First-principles data

Q: What does SevenNet-l3i5 (machine-learned potential) give for intermetallic CaCu2ZrSn2 (R3m)?
A: The ΔH_f is -0.4 eV/atom.

Q: What does PBE+U give for Tm3GdCo14B6 (P6/mmm)?
A: The ΔH_f is -0.4 eV/atom.